Computed values

Q: What does SCAN+rVV10 give for neutral H(i) in Pb3SnSe4 [I4/mmm] (32-atom host supercell)?
A: The calculated gap between filled and empty levels is 0.000 eV.

Q: What does DFT (PBEsol) give for La2AgAuSi2 [C2/m]?
A: The density of states within about 0.4 eV of the Fermi level is 0.553 states/eV per atom, the shear modulus (Hill average) is 43.90 GPa, the Young's modulus (Hill average) is 113.3 GPa, the highest zone-centre vibration of the computed cell is 305.9 cm⁻¹, the Poisson's ratio (Hill average) is 0.290 and the longitudinal speed of sound in a polycrystal is 4.362 km/s.

Q: What does DFT (r2SCAN) give for the (100) surface of V4N3 [I4/mmm] (slab thickness = 6.1 Å)?
A: The density of states within about 0.2 eV of the Fermi level is 0.742 states/eV per atom.

Q: What does DFT (r2SCAN) give for Lu substituting for La (next to 3 As, 2 Bi and 1 Sb) in La4As2SbBi [P2/m] (1 in 16)?
A: The lattice constant a is 7.787 Å, the lattice constant b is 4.494 Å, the lattice constant c is 7.842 Å, the mean distance from the doped site to its 6 nearest neighbours is 3.088 Å and the change in volume per atom is -1.364 %.

Task: estimate the PET-OMAD-S (machine-learned potential) result for a Bi atom occupying an Ir lattice site (site 1 of 2) in Ir2Si [#62] (site fraction 1/16).
Answer: substitution energy 3.00 eV

Task: estimate the DFT (LDA) result for an atomically thin sheet of In3SeF7 [P3m1] (N = 2 layers) (remark: doubtful).
Answer: electron affinity 4.90 eV

Q: What does DFT (PBEsol) give for V2Zn3HgGa2 [Fmmm]?
A: The density of states within about 0.4 eV of the Fermi level is 0.524 states/eV per atom, the shear modulus (Hill average) is 71.90 GPa, the Young's modulus (Hill average) is 182.6 GPa, the highest zone-centre vibration of the computed cell is 284.8 cm⁻¹, the energy of mixing from VZn2Ga and VHg2Ga in the P4/mmm structure is 31.43 meV/atom and the Poisson's ratio (Hill average) is 0.270.

Q: What does DFT (r2SCAN) give for Sb substituting for In in CsCl-type RhIn [Pm-3m] (1 in 16)?
A: The density of states within about 0.4 eV of the Fermi level is 0.544 states/eV per atom.

Q: What does DFT (PBEsol) give for the (010) surface of K2BaCd2Te4 [C2/m] (slab thickness = 4.6 Å)?
A: The electron affinity is 2.72 eV.

Q: What does hybrid DFT (HSE06) give for Pd(Cu) in delafossite copper aluminum dioxide [R-3m] (1 of 16 replaced)?
A: The lattice constant a is 2.854 Å, the lattice constant c is 17.00 Å, the mean distance from the doped site to its 2 nearest neighbours is 1.993 Å and the change in volume per atom is 0.362 %.

Q: What does DFT (PBEsol) give for neutral V(Pd) (site 2 of 4) in Mg2TiPd9 [P4/mmm] (48-atom simulation cell, with respect to the elemental phases)?
A: The formation energy is 1.52 eV.

Task: estimate the DFT (r2SCAN) result for the (0001) surface of Ta2WCo9 [P-3m1] (18.6 Å film) (remark: doubtful: it includes the strain energy of another functional's geometry).
Answer: surface energy 2.98 J/m²

Task: estimate the DFT (PBEsol) result for a film with its surfaces parallel to the (100) planes of CuNiO2 (roughly 7 angstroms thick, using the ordered phase's crystallographic axes).
Answer: lattice constant a 2.813 Å, lattice constant b 5.471 Å, mean distance to the nearest neighbour 1.976 Å and height between the outermost atoms 5.465 Å

Task: estimate the DFT (PBEsol) result for neutral V(C) in HfWRuC [P-6m2] (32-atom host supercell).
Answer: density of states within about 0.4 eV of the Fermi level 0.597 states/eV per atom

Task: estimate the DFT (LDA) result for YPdBC [P4/nmm].
Answer: calculated band gap 0.00 eV

Task: estimate the DFT (PBEsol) result for LaYBiTe [R3m].
Answer: density of states within about 0.4 eV of the Fermi level 0.469 states/eV per atom

Q: What does DFT (PBEsol) give for the (100) surface of V2AuS4 [Imm2] (slab thickness = 7.8 Å)?
A: The work function is 4.72 eV.

Q: What does DFT (r2SCAN) give for Rh5GaS8 [I-4m2]?
A: The lattice constant a is 6.990 Å and the lattice constant c is 9.885 Å.

Task: estimate the DFT (r2SCAN) result for As substituting for Sb (5-fold site) in La2PtNi4Sb3 [C222] (1 in 9).
Answer: lattice constant a 6.133 Å, lattice constant b 6.177 Å, lattice constant c 10.11 Å, mean distance from the doped site to its 5 nearest neighbours 2.344 Å and change in volume per atom -1.515 %

Task: estimate the TM result for potassium astatide [Fm-3m].
Answer: calculated smallest direct gap 3.139 eV

Q: What does hybrid DFT (HSE06) give for Ni(Pd) in Ba4Pd3 [I-43d] (1 of 12 replaced) (remark: doubtful: it includes the strain energy of another functional's geometry)?
A: The substitution energy is 1.78 eV.

Task: estimate the HSE06@PBE result for the (11-20) surface of Cd2SSe [P3m1] (4.2 Å film).
Answer: ionization energy 6.66 eV

Q: What does hybrid DFT (HSE06) give for Sr(Zr) (8-fold site) in Zr3GeO8 [I-42m] (1 of 6 replaced)?
A: The calculated widest gap near the Fermi level is 4.356 eV, the calculated gap between filled and empty levels is 0.659 eV, the net spin moment of the cell is 2 μB and the largest spin moment on one atom is 0.376 μB.

Q: What does MS-B86bl give for S substituting for C in Ta2CN [P-6m2] (1 in 8) (remark: doubtful: it includes the strain energy of another functional's geometry)?
A: The substitution energy is -0.77 eV.

Q: What does DFT (r2SCAN) give for neutral V(Pt) in WCr2PtN [P4/mmm] (40-atom host supercell)?
A: The density of states within about 0.4 eV of the Fermi level is 0.596 states/eV per atom, the net spin moment of the cell is 0.007 μB and the largest spin moment on one atom is 2.708 μB.

Q: What does PET-OMat-S (machine-learned potential) give for Hf3Cr2FeAu3Si6 [F222]?
A: The highest zone-centre vibration of the computed cell is 514.4 cm⁻¹ and the energy of mixing from HfFeAuSi2 and HfCrAuSi2 in the I-4m2 structure is -0.289 meV/atom.

Task: estimate the DFT (PBEsol) result for Sc4SbTeSe2 [P2/m].
Answer: volume 21.9 Å³ per atom

Q: What does DFT (r2SCAN) give for an atomically thin sheet of silicon monotelluride?
A: The electron affinity is 3.91 eV.

Task: estimate the DFT (r2SCAN) result for the (110) surface of MnCo3B2 [Fmm2] (slab thickness = 7.2 Å).
Answer: surface energy 2.61 J/m²

Q: What does hybrid DFT (HSE06) give for the (110) surface of SnHg3Se4 [Pmn21] (11.4 Å film)?
A: The ionization energy is 5.03 eV.

Q: What does DFT (r2SCAN) give for Bi(Ca) (site 1 of 3) in SrCa5O6 [C2/m] (1 of 15 replaced)?
A: The lattice constant a is 5.960 Å, the lattice constant b is 10.50 Å, the lattice constant c is 5.942 Å, the mean distance from the doped site to its 6 nearest neighbours is 2.557 Å and the change in volume per atom is 1.715 %.

Q: What does hybrid DFT (HSE06) give for the (100) surface of In6GaSn2 [C2/m] (slab thickness = 12.4 Å) (remark: doubtful: it includes the strain energy of another functional's geometry)?
A: The surface energy is 0.44 J/m².